Relaxed structures from a DFT study of the etch step (*Ge)(*Si)(*SiH)Ge(OH) + H2O(g) + H2O(g) → (*Ge)(*SiH)Ge(OH)2 + *SiH + H2O(g) (H2O breaking the Ge-Si back bond, with a second H2O as the proton's relay) on Si0.5Ge0.5(100)-(2×1), with one H on each dimer atom

They can include metastable forms, forms that only their symmetry keeps from distorting, and reference structures, such as a clean host or a free molecule. Many lattices were held, and may come from another functional. Learned potentials proposed many of the starting structures, and made any amorphous part.

A slab (28 Ge, 28 H, 3 O and 28 Si atoms), relaxed in r2SCAN+rVV10 with the first 32 atoms held:
87
Lattice="11.0667 0 0 0 11.0667 0 0 0 27.5" pbc="T T F"
H 3.598 0.842 6.015
H 9.121 0.841 6.005
H 4.704 1.916 6.021
H 10.257 1.954 6.036
H 0.807 3.582 6.037
H 6.372 3.599 6.017
H 1.93 4.685 6.029
H 7.483 4.721 6.046
H 9.133 6.326 6.044
H 3.584 6.371 6
H 4.724 7.489 6.036
H 10.237 7.505 6.044
H 0.831 9.102 6.049
H 6.342 9.119 6.042
H 1.928 10.234 6.017
H 7.467 10.225 6.018
Ge 2.767 0 6.959
Ge 8.3 0 6.959
Si 0 2.767 6.959
Ge 5.533 2.767 6.959
Ge 2.767 5.533 6.959
Si 8.3 5.533 6.959
Si 0 8.3 6.959
Si 5.533 8.3 6.959
Si 1.383 1.383 8.343
Ge 6.917 1.383 8.343
Si 4.15 4.15 8.343
Ge 9.683 4.15 8.343
Si 1.383 6.917 8.343
Si 6.917 6.917 8.343
Ge 4.15 9.683 8.343
Ge 9.683 9.683 8.343
Si 2.724 2.802 9.672
Si 0.054 5.511 9.704
Ge 5.534 5.537 9.725
Ge 2.754 8.283 9.747
Si 8.253 8.3 9.687
Si 5.547 11.046 9.72
Ge 0.001 0.047 9.766
Ge 8.335 2.741 9.792
Ge 4.11 1.379 10.997
Ge 9.659 6.896 10.987
Si 1.366 4.118 11.129
Si 6.936 4.168 11.066
Si 1.403 9.711 11.07
Si 9.717 1.398 11.239
Ge 4.169 6.931 11.23
Ge 6.9 9.66 11.174
Ge 5.533 2.779 12.366
Si 8.272 5.548 12.371
Ge 11.038 8.337 12.361
Si 2.769 11.053 12.393
Si 0.043 2.76 12.586
Ge 2.74 5.48 12.598
Ge 8.33 11.057 12.635
Si 5.54 8.309 12.671
Si 1.455 1.295 13.85
Ge 6.815 1.428 13.932
Ge 9.63 4.228 13.854
Si 6.986 6.84 13.87
Ge 1.272 6.954 13.896
Si 9.768 9.617 13.92
Si 4.108 9.786 13.884
Ge 4.217 4.073 13.952
Si 6.07 5.061 15.112
Si 10.519 6.044 15.135
Ge 8.803 7.783 15.134
Ge 2.218 8.878 15.052
Si 0.47 10.616 15.091
Si 4.992 0.481 15.159
Ge 3.251 2.194 15.18
Ge 7.776 3.305 15.158
H 5.407 0.115 16.539
H 5.739 5.433 16.523
H 10.888 5.654 16.531
O 5.472 8.363 16.466
H 0.131 10.973 16.495
H 2.826 2.6 16.605
H 8.181 2.967 16.612
H 8.403 8.142 16.583
H 4.539 8.228 16.716
O 2.714 8.41 16.782
H 5.951 7.63 16.867
H 2.138 7.712 17.117
H 2.725 10.07 17.587
O 2.696 11.041 17.657
H 3.553 0.217 18.021

A slab (28 Ge, 28 H, 3 O and 28 Si atoms), relaxed in r2SCAN+rVV10 with the first 32 atoms held:
87
Lattice="11.0667 0 0 0 11.0667 0 0 0 27.5" pbc="T T F"
H 3.598 0.842 6.015
H 9.121 0.841 6.005
H 4.704 1.916 6.021
H 10.257 1.954 6.036
H 0.807 3.582 6.037
H 6.372 3.599 6.017
H 1.93 4.685 6.029
H 7.483 4.721 6.046
H 9.133 6.326 6.044
H 3.584 6.371 6
H 4.724 7.489 6.036
H 10.237 7.505 6.044
H 0.831 9.102 6.049
H 6.342 9.119 6.042
H 1.928 10.234 6.017
H 7.467 10.225 6.018
Ge 2.767 0 6.959
Ge 8.3 0 6.959
Si 0 2.767 6.959
Ge 5.533 2.767 6.959
Ge 2.767 5.533 6.959
Si 8.3 5.533 6.959
Si 0 8.3 6.959
Si 5.533 8.3 6.959
Si 1.383 1.383 8.343
Ge 6.917 1.383 8.343
Si 4.15 4.15 8.343
Ge 9.683 4.15 8.343
Si 1.383 6.917 8.343
Si 6.917 6.917 8.343
Ge 4.15 9.683 8.343
Ge 9.683 9.683 8.343
Si 2.718 2.82 9.683
Si 0.055 5.519 9.714
Ge 5.522 5.535 9.723
Ge 2.75 8.278 9.747
Si 8.286 8.288 9.678
Si 5.542 11.05 9.711
Ge 11.064 0.037 9.766
Ge 8.332 2.739 9.789
Ge 4.098 1.38 10.992
Ge 9.684 6.903 11.026
Si 6.924 4.163 11.055
Si 1.387 9.686 11.073
Ge 6.93 9.659 11.113
Si 9.715 1.393 11.231
Si 1.37 4.153 11.163
Ge 4.16 6.929 11.235
Ge 5.517 2.777 12.363
Si 8.263 5.533 12.356
Ge 0.003 8.334 12.446
Si 2.757 11.03 12.367
Si 0.039 2.756 12.573
Si 5.603 8.306 12.586
Ge 8.3 11.059 12.611
Ge 2.728 5.534 12.686
Si 1.451 1.273 13.821
Ge 9.597 4.191 13.825
Si 6.964 6.82 13.844
Si 4.194 9.785 13.755
Ge 6.787 1.416 13.928
Si 9.696 9.616 13.92
Ge 4.207 4.058 13.969
Ge 1.238 6.978 14.08
H 3.292 8.852 14.478
Si 4.982 0.431 15.143
Ge 7.762 3.28 15.147
Si 6.065 5.044 15.109
Ge 8.756 7.744 15.128
Si 0.274 10.771 15.125
Ge 3.246 2.149 15.163
Si 10.441 5.966 15.155
Ge 1.449 8.758 15.85
O 5.552 8.332 16.285
H 10.839 0.298 16.401
H 5.356 0.039 16.526
H 5.75 5.43 16.519
H 10.726 5.523 16.547
H 4.62 8.518 16.527
H 2.806 2.503 16.602
H 8.184 2.943 16.595
H 8.356 8.115 16.577
H 5.768 7.519 16.754
O 2.949 8.943 16.851
H 10.597 8.423 17.21
O 0.467 8.204 17.27
H 2.656 8.825 17.765

A slab (28 Ge, 28 H, 3 O and 28 Si atoms), relaxed in r2SCAN+rVV10 with the first 32 atoms held:
87
Lattice="11.0667 0 0 0 11.0667 0 0 0 27.5" pbc="T T F"
H 3.598 0.842 6.015
H 9.121 0.841 6.005
H 4.704 1.916 6.021
H 10.257 1.954 6.036
H 0.807 3.582 6.037
H 6.372 3.599 6.017
H 1.93 4.685 6.029
H 7.483 4.721 6.046
H 9.133 6.326 6.044
H 3.584 6.371 6
H 4.724 7.489 6.036
H 10.237 7.505 6.044
H 0.831 9.102 6.049
H 6.342 9.119 6.042
H 1.928 10.234 6.017
H 7.467 10.225 6.018
Ge 2.767 0 6.959
Ge 8.3 0 6.959
Si 0 2.767 6.959
Ge 5.533 2.767 6.959
Ge 2.767 5.533 6.959
Si 8.3 5.533 6.959
Si 0 8.3 6.959
Si 5.533 8.3 6.959
Si 1.383 1.383 8.343
Ge 6.917 1.383 8.343
Si 4.15 4.15 8.343
Ge 9.683 4.15 8.343
Si 1.383 6.917 8.343
Si 6.917 6.917 8.343
Ge 4.15 9.683 8.343
Ge 9.683 9.683 8.343
Si 2.724 2.804 9.672
Si 0.053 5.512 9.705
Ge 5.533 5.537 9.724
Ge 2.754 8.28 9.747
Si 8.256 8.3 9.687
Si 5.548 11.046 9.72
Ge 0 0.046 9.765
Ge 8.333 2.741 9.793
Ge 4.112 1.381 10.994
Ge 9.662 6.9 10.991
Si 1.367 4.12 11.13
Si 6.935 4.17 11.066
Si 1.4 9.705 11.068
Si 9.717 1.397 11.237
Ge 4.166 6.924 11.231
Ge 6.905 9.659 11.173
Ge 5.532 2.781 12.367
Si 8.274 5.549 12.37
Ge 11.045 8.331 12.369
Si 2.771 11.047 12.382
Si 0.039 2.763 12.583
Ge 2.728 5.485 12.608
Ge 8.338 11.053 12.639
Si 5.542 8.305 12.662
Si 1.45 1.285 13.833
Ge 6.826 1.435 13.927
Ge 9.635 4.238 13.856
Si 6.989 6.84 13.869
Ge 1.275 6.964 13.918
Si 9.771 9.609 13.93
Si 4.098 9.771 13.868
Ge 4.219 4.078 13.957
Si 5.002 0.463 15.125
Si 6.071 5.065 15.12
Ge 8.803 7.777 15.147
Ge 2.23 8.864 15.097
Si 0.485 10.607 15.089
Ge 3.254 2.176 15.158
Ge 7.783 3.311 15.16
Si 10.527 6.042 15.152
H 5.389 0.102 16.515
H 5.734 5.446 16.527
H 10.878 5.638 16.543
H 0.164 10.998 16.494
H 2.828 2.521 16.605
H 8.191 2.973 16.614
H 8.383 8.147 16.587
H 4.436 8.045 16.806
O 2.645 8.279 16.759
O 5.365 8.343 16.926
H 5.853 7.564 17.213
H 2.77 9.021 17.39
H 4.58 9.614 18.156
H 3.921 10.981 18.423
O 3.774 10.034 18.512

A slab (28 Ge, 28 H, 3 O and 28 Si atoms), relaxed in r2SCAN+rVV10 with the first 32 atoms held:
87
Lattice="11.0667 0 0 0 11.0667 0 0 0 27.5" pbc="T T F"
H 3.598 0.842 6.015
H 9.121 0.841 6.005
H 4.704 1.916 6.021
H 10.257 1.954 6.036
H 0.807 3.582 6.037
H 6.372 3.599 6.017
H 1.93 4.685 6.029
H 7.483 4.721 6.046
H 9.133 6.326 6.044
H 3.584 6.371 6
H 4.724 7.489 6.036
H 10.237 7.505 6.044
H 0.831 9.102 6.049
H 6.342 9.119 6.042
H 1.928 10.234 6.017
H 7.467 10.225 6.018
Ge 2.767 0 6.959
Ge 8.3 0 6.959
Si 0 2.767 6.959
Ge 5.533 2.767 6.959
Ge 2.767 5.533 6.959
Si 8.3 5.533 6.959
Si 0 8.3 6.959
Si 5.533 8.3 6.959
Si 1.383 1.383 8.343
Ge 6.917 1.383 8.343
Si 4.15 4.15 8.343
Ge 9.683 4.15 8.343
Si 1.383 6.917 8.343
Si 6.917 6.917 8.343
Ge 4.15 9.683 8.343
Ge 9.683 9.683 8.343
Si 2.723 2.808 9.671
Si 0.054 5.513 9.706
Ge 5.532 5.537 9.723
Ge 2.755 8.281 9.746
Si 8.262 8.297 9.692
Si 5.549 11.046 9.72
Ge 11.064 0.043 9.764
Ge 8.331 2.739 9.79
Ge 4.111 1.385 10.99
Ge 9.674 6.901 11.002
Si 1.367 4.123 11.132
Si 6.935 4.167 11.063
Si 1.397 9.704 11.066
Si 9.707 1.39 11.235
Ge 4.169 6.928 11.229
Ge 6.908 9.66 11.173
Ge 5.532 2.781 12.368
Si 8.276 5.542 12.366
Ge 11.065 8.326 12.391
Si 2.764 11.054 12.369
Si 0.032 2.755 12.569
Ge 2.73 5.498 12.607
Si 5.546 8.31 12.66
Ge 8.333 11.049 12.654
Si 1.435 1.284 13.821
Ge 9.638 4.224 13.847
Si 4.096 9.786 13.847
Ge 6.812 1.431 13.94
Ge 4.214 4.085 13.946
Si 6.992 6.835 13.862
Si 9.775 9.603 13.941
Ge 1.314 6.98 13.954
Si 4.951 0.493 15.117
Ge 3.219 2.203 15.14
Si 6.061 5.072 15.118
Si 10.556 6.014 15.136
Ge 8.833 7.735 15.129
Si 0.497 10.597 15.091
Ge 7.775 3.317 15.156
Ge 2.285 8.892 15.151
H 5.247 0.147 16.533
H 5.732 5.474 16.521
H 10.875 5.607 16.534
H 0.155 11.013 16.487
H 2.795 2.547 16.585
H 8.175 2.964 16.616
H 8.452 8.035 16.598
O 5.602 8.543 16.674
O 2.758 8.568 16.844
H 6.287 9.217 16.833
H 3.732 8.599 16.911
O 7.758 10.57 16.907
H 7.647 0.457 16.995
H 5.995 7.709 16.954
H 8.704 10.41 17.004

A slab (28 Ge, 28 H, 3 O and 28 Si atoms), relaxed in r2SCAN+rVV10 with the first 32 atoms held:
87
Lattice="11.0667 0 0 0 11.0667 0 0 0 27.5" pbc="T T F"
H 3.598 0.842 6.015
H 9.121 0.841 6.005
H 4.704 1.916 6.021
H 10.257 1.954 6.036
H 0.807 3.582 6.037
H 6.372 3.599 6.017
H 1.93 4.685 6.029
H 7.483 4.721 6.046
H 9.133 6.326 6.044
H 3.584 6.371 6
H 4.724 7.489 6.036
H 10.237 7.505 6.044
H 0.831 9.102 6.049
H 6.342 9.119 6.042
H 1.928 10.234 6.017
H 7.467 10.225 6.018
Ge 2.767 0 6.959
Ge 8.3 0 6.959
Si 0 2.767 6.959
Ge 5.533 2.767 6.959
Ge 2.767 5.533 6.959
Si 8.3 5.533 6.959
Si 0 8.3 6.959
Si 5.533 8.3 6.959
Si 1.383 1.383 8.343
Ge 6.917 1.383 8.343
Si 4.15 4.15 8.343
Ge 9.683 4.15 8.343
Si 1.383 6.917 8.343
Si 6.917 6.917 8.343
Ge 4.15 9.683 8.343
Ge 9.683 9.683 8.343
Si 2.725 2.799 9.675
Si 0.055 5.509 9.704
Ge 5.533 5.538 9.724
Ge 2.753 8.284 9.747
Si 8.252 8.303 9.686
Si 5.547 11.046 9.721
Ge 0.001 0.048 9.766
Ge 8.336 2.74 9.791
Ge 4.112 1.376 11.003
Ge 9.661 6.899 10.982
Si 1.366 4.113 11.131
Si 6.936 4.167 11.06
Si 1.403 9.712 11.07
Si 9.72 1.4 11.241
Ge 4.163 6.928 11.228
Ge 6.907 9.668 11.176
Ge 5.535 2.784 12.364
Si 8.279 5.544 12.362
Ge 11.035 8.342 12.354
Si 2.768 11.049 12.402
Si 0.046 2.755 12.596
Ge 2.733 5.479 12.596
Ge 8.336 11.066 12.644
Si 5.541 8.311 12.659
Si 6.99 6.837 13.849
Si 1.463 1.289 13.869
Ge 6.82 1.443 13.934
Ge 4.218 4.075 13.948
Ge 9.63 4.231 13.859
Ge 1.275 6.97 13.88
Si 9.777 9.62 13.925
Si 4.109 9.782 13.89
Si 6.055 5.085 15.115
Si 10.527 6.051 15.127
Ge 8.8 7.785 15.125
Ge 2.245 8.847 15.099
Si 0.495 10.591 15.105
Si 5.003 0.485 15.152
Ge 3.262 2.199 15.193
Ge 7.767 3.328 15.167
H 5.44 0.093 16.519
H 5.713 5.503 16.508
H 10.893 5.666 16.524
H 0.122 10.962 16.501
H 2.845 2.629 16.608
H 8.175 2.988 16.619
H 8.373 8.15 16.567
H 2.317 7.285 16.831
O 2.649 8.188 16.765
O 2.851 11.065 17.439
H 4.049 8.603 17.762
H 3.576 10.535 17.83
H 2.058 10.703 17.847
H 5.52 9.022 18.01
O 4.628 9.131 18.35

A slab (28 Ge, 26 H, 2 O and 28 Si atoms), relaxed in r2SCAN+rVV10 with the first 32 atoms held:
84
Lattice="11.0667 0 0 0 11.0667 0 0 0 27.5" pbc="T T F"
H 3.598 0.842 6.015
H 9.121 0.841 6.005
H 4.704 1.916 6.021
H 10.257 1.954 6.036
H 0.807 3.582 6.037
H 6.372 3.599 6.017
H 1.93 4.685 6.029
H 7.483 4.721 6.046
H 9.133 6.326 6.044
H 3.584 6.371 6
H 4.724 7.489 6.036
H 10.237 7.505 6.044
H 0.831 9.102 6.049
H 6.342 9.119 6.042
H 1.928 10.234 6.017
H 7.467 10.225 6.018
Ge 2.767 0 6.959
Ge 8.3 0 6.959
Si 0 2.767 6.959
Ge 5.533 2.767 6.959
Ge 2.767 5.533 6.959
Si 8.3 5.533 6.959
Si 0 8.3 6.959
Si 5.533 8.3 6.959
Si 1.383 1.383 8.343
Ge 6.917 1.383 8.343
Si 4.15 4.15 8.343
Ge 9.683 4.15 8.343
Si 1.383 6.917 8.343
Si 6.917 6.917 8.343
Ge 4.15 9.683 8.343
Ge 9.683 9.683 8.343
Si 2.717 2.82 9.686
Si 0.056 5.518 9.715
Ge 5.524 5.533 9.723
Ge 2.75 8.276 9.748
Si 8.289 8.287 9.677
Si 5.541 11.052 9.71
Ge 11.064 0.038 9.767
Ge 8.333 2.738 9.79
Ge 4.099 1.379 10.996
Ge 9.689 6.907 11.026
Si 6.925 4.161 11.056
Si 1.379 9.68 11.074
Ge 6.941 9.671 11.108
Si 9.721 1.399 11.235
Si 1.37 4.154 11.165
Ge 4.154 6.921 11.234
Si 8.274 5.528 12.35
Ge 5.514 2.782 12.369
Si 2.742 11.033 12.364
Ge -0.001 8.334 12.457
Si 0.041 2.763 12.584
Si 5.616 8.3 12.56
Ge 8.316 11.059 12.617
Ge 2.715 5.536 12.694
Si 4.209 9.789 13.718
Si 1.446 1.268 13.833
Ge 9.609 4.212 13.842
Si 6.984 6.824 13.826
Ge 6.815 1.438 13.926
Si 9.701 9.616 13.94
Ge 4.209 4.067 13.975
Ge 1.245 6.996 14.096
H 3.361 8.849 14.505
Si 4.999 0.44 15.107
Si 6.056 5.077 15.115
Si 0.275 10.774 15.149
Ge 3.248 2.149 15.166
Ge 7.761 3.313 15.159
Si 10.439 5.993 15.183
Ge 8.746 7.76 15.158
Ge 1.463 8.769 15.882
H 10.832 0.328 16.406
H 5.73 5.506 16.507
H 5.352 11.038 16.481
H 2.827 2.471 16.616
H 8.176 2.964 16.606
H 10.716 5.504 16.559
H 8.257 8.132 16.571
H 3.672 9.125 16.581
O 2.851 8.863 17.01
O 0.247 8.206 17.089
H 0.701 7.923 17.893

A slab (28 Ge, 26 H, 2 O and 28 Si atoms), relaxed in r2SCAN+rVV10 with the first 32 atoms held:
84
Lattice="11.0667 0 0 0 11.0667 0 0 0 27.5" pbc="T T F"
H 3.598 0.842 6.015
H 9.121 0.841 6.005
H 4.704 1.916 6.021
H 10.257 1.954 6.036
H 0.807 3.582 6.037
H 6.372 3.599 6.017
H 1.93 4.685 6.029
H 7.483 4.721 6.046
H 9.133 6.326 6.044
H 3.584 6.371 6
H 4.724 7.489 6.036
H 10.237 7.505 6.044
H 0.831 9.102 6.049
H 6.342 9.119 6.042
H 1.928 10.234 6.017
H 7.467 10.225 6.018
Ge 2.767 0 6.959
Ge 8.3 0 6.959
Si 0 2.767 6.959
Ge 5.533 2.767 6.959
Ge 2.767 5.533 6.959
Si 8.3 5.533 6.959
Si 0 8.3 6.959
Si 5.533 8.3 6.959
Si 1.383 1.383 8.343
Ge 6.917 1.383 8.343
Si 4.15 4.15 8.343
Ge 9.683 4.15 8.343
Si 1.383 6.917 8.343
Si 6.917 6.917 8.343
Ge 4.15 9.683 8.343
Ge 9.683 9.683 8.343
Si 2.717 2.821 9.684
Si 0.056 5.517 9.714
Ge 5.523 5.532 9.723
Ge 2.751 8.276 9.748
Si 8.288 8.287 9.677
Si 5.542 11.052 9.71
Ge 11.064 0.037 9.768
Ge 8.332 2.739 9.791
Ge 4.1 1.384 10.991
Ge 9.688 6.905 11.024
Si 6.922 4.16 11.057
Si 1.385 9.683 11.075
Ge 6.941 9.669 11.109
Si 9.72 1.397 11.234
Si 1.369 4.153 11.165
Ge 4.156 6.922 11.236
Ge 5.514 2.78 12.37
Si 8.269 5.529 12.351
Ge 0.002 8.33 12.449
Si 2.754 11.036 12.361
Si 0.038 2.761 12.582
Si 5.611 8.307 12.565
Ge 8.31 11.064 12.618
Ge 2.721 5.53 12.693
Si 4.196 9.78 13.73
Si 1.456 1.275 13.827
Ge 9.593 4.199 13.838
Si 6.973 6.821 13.827
Ge 6.789 1.421 13.932
Si 9.704 9.615 13.927
Ge 4.208 4.06 13.979
Ge 1.231 6.97 14.085
H 3.316 8.82 14.441
Si 4.987 0.412 15.135
Si 6.053 5.073 15.12
Ge 8.75 7.754 15.139
Si 0.303 10.75 15.122
Ge 3.254 2.142 15.175
Ge 7.747 3.298 15.157
Si 10.43 5.976 15.178
Ge 1.51 8.747 15.827
H 10.87 0.264 16.408
H 5.728 5.501 16.512
H 5.374 11.047 16.505
H 2.814 2.478 16.617
H 8.173 2.959 16.604
H 10.71 5.506 16.56
H 8.287 8.138 16.564
O 3.03 8.925 16.771
O 0.429 8.118 17.152
H 10.848 8.772 17.436
H 2.808 8.679 17.678

A slab (28 Ge, 26 H, 2 O and 28 Si atoms), relaxed in r2SCAN+rVV10 with the first 32 atoms held:
84
Lattice="11.0667 0 0 0 11.0667 0 0 0 27.5" pbc="T T F"
H 3.598 0.842 6.015
H 9.121 0.841 6.005
H 4.704 1.916 6.021
H 10.257 1.954 6.036
H 0.807 3.582 6.037
H 6.372 3.599 6.017
H 1.93 4.685 6.029
H 7.483 4.721 6.046
H 9.133 6.326 6.044
H 3.584 6.371 6
H 4.724 7.489 6.036
H 10.237 7.505 6.044
H 0.831 9.102 6.049
H 6.342 9.119 6.042
H 1.928 10.234 6.017
H 7.467 10.225 6.018
Ge 2.767 0 6.959
Ge 8.3 0 6.959
Si 0 2.767 6.959
Ge 5.533 2.767 6.959
Ge 2.767 5.533 6.959
Si 8.3 5.533 6.959
Si 0 8.3 6.959
Si 5.533 8.3 6.959
Si 1.383 1.383 8.343
Ge 6.917 1.383 8.343
Si 4.15 4.15 8.343
Ge 9.683 4.15 8.343
Si 1.383 6.917 8.343
Si 6.917 6.917 8.343
Ge 4.15 9.683 8.343
Ge 9.683 9.683 8.343
Si 2.717 2.822 9.683
Si 0.056 5.518 9.714
Ge 5.523 5.532 9.723
Ge 2.751 8.276 9.748
Si 8.288 8.288 9.677
Si 5.542 11.052 9.71
Ge 11.064 0.037 9.768
Ge 8.332 2.738 9.791
Ge 4.1 1.385 10.991
Ge 9.688 6.905 11.024
Si 6.923 4.16 11.057
Si 1.385 9.683 11.075
Ge 6.941 9.67 11.109
Si 9.72 1.397 11.234
Si 1.37 4.153 11.165
Ge 4.157 6.922 11.236
Ge 5.514 2.78 12.37
Si 8.27 5.529 12.351
Ge 0.002 8.33 12.45
Si 2.754 11.037 12.36
Si 0.038 2.762 12.582
Si 5.612 8.307 12.565
Ge 8.31 11.065 12.619
Ge 2.721 5.531 12.693
Si 4.196 9.782 13.728
Si 1.456 1.277 13.827
Ge 9.594 4.2 13.838
Si 6.974 6.822 13.827
Ge 6.79 1.423 13.932
Si 9.704 9.615 13.928
Ge 4.209 4.062 13.979
Ge 1.232 6.971 14.087
H 3.316 8.824 14.44
Si 4.987 0.414 15.134
Si 6.054 5.074 15.12
Ge 8.75 7.755 15.141
Si 0.304 10.751 15.121
Ge 3.254 2.144 15.174
Ge 7.749 3.299 15.156
Si 10.43 5.977 15.18
Ge 1.513 8.75 15.825
H 10.874 0.264 16.41
H 5.729 5.501 16.512
H 5.374 11.047 16.503
H 2.814 2.479 16.617
H 8.174 2.959 16.604
H 10.708 5.504 16.561
H 8.285 8.138 16.565
O 3.03 8.937 16.772
O 0.423 8.114 17.139
H 10.888 8.789 17.471
H 2.814 8.668 17.675

A slab (28 Ge, 26 H, 2 O and 28 Si atoms), relaxed in r2SCAN+rVV10 with the first 32 atoms held:
84
Lattice="11.0667 0 0 0 11.0667 0 0 0 27.5" pbc="T T F"
H 3.598 0.842 6.015
H 9.121 0.841 6.005
H 4.704 1.916 6.021
H 10.257 1.954 6.036
H 0.807 3.582 6.037
H 6.372 3.599 6.017
H 1.93 4.685 6.029
H 7.483 4.721 6.046
H 9.133 6.326 6.044
H 3.584 6.371 6
H 4.724 7.489 6.036
H 10.237 7.505 6.044
H 0.831 9.102 6.049
H 6.342 9.119 6.042
H 1.928 10.234 6.017
H 7.467 10.225 6.018
Ge 2.767 0 6.959
Ge 8.3 0 6.959
Si 0 2.767 6.959
Ge 5.533 2.767 6.959
Ge 2.767 5.533 6.959
Si 8.3 5.533 6.959
Si 0 8.3 6.959
Si 5.533 8.3 6.959
Si 1.383 1.383 8.343
Ge 6.917 1.383 8.343
Si 4.15 4.15 8.343
Ge 9.683 4.15 8.343
Si 1.383 6.917 8.343
Si 6.917 6.917 8.343
Ge 4.15 9.683 8.343
Ge 9.683 9.683 8.343
Si 2.716 2.822 9.684
Si 0.056 5.518 9.714
Ge 5.523 5.532 9.723
Ge 2.75 8.276 9.748
Si 8.288 8.288 9.677
Si 5.541 11.052 9.709
Ge 11.065 0.037 9.768
Ge 8.333 2.738 9.79
Ge 4.099 1.383 10.99
Ge 9.689 6.905 11.025
Si 6.923 4.16 11.056
Si 1.385 9.683 11.076
Ge 6.94 9.67 11.108
Si 9.72 1.398 11.234
Si 1.369 4.155 11.165
Ge 4.156 6.922 11.236
Si 8.27 5.529 12.35
Ge 5.515 2.778 12.367
Si 2.754 11.036 12.361
Ge 0.003 8.329 12.452
Si 0.039 2.763 12.582
Si 5.611 8.307 12.564
Ge 8.309 11.064 12.616
Ge 2.721 5.531 12.695
Si 4.196 9.781 13.73
Si 1.456 1.277 13.827
Ge 9.594 4.201 13.839
Si 6.974 6.821 13.825
Ge 6.791 1.421 13.931
Si 9.701 9.615 13.926
Ge 4.209 4.058 13.976
Ge 1.232 6.973 14.092
H 3.318 8.822 14.445
Si 4.989 0.412 15.134
Si 6.054 5.071 15.116
Ge 8.747 7.755 15.141
Si 0.297 10.755 15.119
Ge 3.255 2.142 15.175
Ge 7.749 3.298 15.155
Si 10.428 5.978 15.181
Ge 1.51 8.759 15.829
H 10.864 0.27 16.406
H 5.729 5.498 16.508
H 5.379 11.048 16.503
H 2.816 2.482 16.616
H 8.173 2.959 16.603
H 10.708 5.507 16.562
H 8.278 8.14 16.563
O 3.03 8.964 16.77
O 0.426 8.129 17.151
H 10.883 8.803 17.472
H 2.815 8.737 17.684

A slab (28 Ge, 26 H, 2 O and 28 Si atoms), relaxed in r2SCAN+rVV10 with the first 32 atoms held:
84
Lattice="11.0667 0 0 0 11.0667 0 0 0 27.5" pbc="T T F"
H 3.598 0.842 6.015
H 9.121 0.841 6.005
H 4.704 1.916 6.021
H 10.257 1.954 6.036
H 0.807 3.582 6.037
H 6.372 3.599 6.017
H 1.93 4.685 6.029
H 7.483 4.721 6.046
H 9.133 6.326 6.044
H 3.584 6.371 6
H 4.724 7.489 6.036
H 10.237 7.505 6.044
H 0.831 9.102 6.049
H 6.342 9.119 6.042
H 1.928 10.234 6.017
H 7.467 10.225 6.018
Ge 2.767 0 6.959
Ge 8.3 0 6.959
Si 0 2.767 6.959
Ge 5.533 2.767 6.959
Ge 2.767 5.533 6.959
Si 8.3 5.533 6.959
Si 0 8.3 6.959
Si 5.533 8.3 6.959
Si 1.383 1.383 8.343
Ge 6.917 1.383 8.343
Si 4.15 4.15 8.343
Ge 9.683 4.15 8.343
Si 1.383 6.917 8.343
Si 6.917 6.917 8.343
Ge 4.15 9.683 8.343
Ge 9.683 9.683 8.343
Si 2.716 2.822 9.684
Si 0.057 5.516 9.715
Ge 5.523 5.532 9.723
Ge 2.752 8.275 9.747
Si 8.29 8.286 9.678
Si 5.541 11.052 9.709
Ge 11.064 0.038 9.767
Ge 8.333 2.738 9.789
Ge 4.1 1.384 10.991
Ge 9.693 6.905 11.027
Si 6.922 4.158 11.056
Si 1.387 9.685 11.072
Ge 6.94 9.669 11.107
Si 9.72 1.398 11.233
Si 1.37 4.153 11.167
Ge 4.156 6.92 11.236
Si 8.271 5.528 12.349
Ge 5.512 2.78 12.371
Ge 0.01 8.333 12.45
Si 2.755 11.035 12.36
Ge 8.305 0.001 12.612
Si 0.041 2.759 12.583
Si 5.609 8.308 12.564
Ge 2.719 5.533 12.697
Si 4.192 9.778 13.732
Si 1.454 1.269 13.829
Ge 9.592 4.195 13.837
Si 6.967 6.815 13.823
Ge 6.788 1.421 13.933
Si 9.704 9.623 13.916
Ge 4.206 4.058 13.981
Ge 1.245 6.992 14.097
H 3.308 8.817 14.437
Si 4.986 0.409 15.136
Si 6.052 5.069 15.123
Ge 8.75 7.756 15.118
Si 0.286 10.761 15.132
Ge 3.253 2.138 15.175
Ge 7.749 3.296 15.159
Si 10.438 5.977 15.162
Ge 1.495 8.765 15.872
H 10.834 0.3 16.397
H 5.73 5.502 16.513
H 5.376 11.046 16.505
H 2.813 2.476 16.617
H 8.178 2.956 16.605
H 10.705 5.538 16.558
H 8.309 8.139 16.553
O 3.04 8.939 16.763
O 0.52 8.191 17.287
H 10.659 8.449 17.255
H 2.821 8.804 17.695
